r²SCAN+rVV10 gives SrMn2F6 (010) [C2/m, no. 12] (thickness t = 8.1 Å) (remark: not the ground state) an electron affinity (EA) of 2.15 eV.

GGA-PBEsol gives neutral Se on the Pb site (site 1 of 4) in Pb8S4SeTe3 [P-1, no. 2] (32-atom supercell, elemental reference states) a formation enthalpy of 2.06 eV.

HSE gives a neutral Ta-on-W antisite (site 3 of 3) in TaW3Mo2N6 [Cm] (36-atom cell, from the pure elements) (remark: doubtful: it includes the strain energy of another functional's geometry) a formation enthalpy of -2.69 eV.

GGA-PBEsol gives Rh3Ni (110) [Pmmm, no. 47] (thickness t = 8.6 Å) a N(E) within ~0.2 eV of EF of 1.824 states/eV per atom.

r²SCAN predicts that SrCaPtAl [R3m, no. 160] has a N(E) within ~0.2 eV of EF of 0.718 states/eV per atom and a mean Fermi speed of 4.635 10⁵ m/s.

r²SCAN gives Sb on the Si site in A15 Nb3Si (sublattice concentration 1/8) a N(E) within ~0.4 eV of EF of 0.991 states/eV per atom.

GGA-PBEsol predicts that Cr on the Co site in Co3Si [P6_3/mmc, no. 194] (sublattice concentration 1/18) has a N(E) within ~0.4 eV of EF of 1.287 states/eV per atom, a spin polarisation near the Fermi level of 2.24 %, a net magnetic moment of the simulation cell (spin only) of 1.11 Bohr magnetons and a maximum local spin moment of 0.664 Bohr magnetons.

WC gives V2PtNi8 (100) [C2/m, no. 12] (thickness t = 12.4 Å) a work function of 4.39 eV.

r²SCAN predicts that As on the S site in AgCuHgGeS4 [I-4, no. 82] (sublattice concentration 1/16) has a cell length a of 5.640 angstrom, a lattice parameter c of 10.85 angstrom, a mean dopant–neighbour distance over the 4 closest atoms of 2.459 angstrom and a relative change in volume per atom of 0.706 %.

MACE-MPA-0 (machine-learned potential) gives the (0001) surface of Sc4Co2Cu [R-3m] (21.1 Å film) a γ_surf of 1.10 J/m^2.

vdW-DF-cx gives CuAgBiO4 [P-1, no. 2] a calculated band gap of 0.00 eV.

BEEF-vdW gives Cd3Hg2SeTe4 (11-20) [R3m, no. 160] (thickness t = 6.8 Å) a valence band maximum below the vacuum level of 5.39 eV.

MACE-MPA-0 (machine-learned potential) gives SrAg2GaGe [I4mm] a volume of 22.4 Å³/atom.

HSEsol gives trinickel boride (100) [Cmcm, no. 63] (thickness t = 6.8 Å) (remark: doubtful: it includes the strain energy of another functional's geometry) a γ_surf of 2.95 J/m^2.

MGGAC predicts that a two-dimensional structure of LaPtI has an electron affinity (EA) of 4.11 eV.

LDA+U gives Sc3InCr2O12 [Amm2] a conduction-band effective mass of 1.41 m0.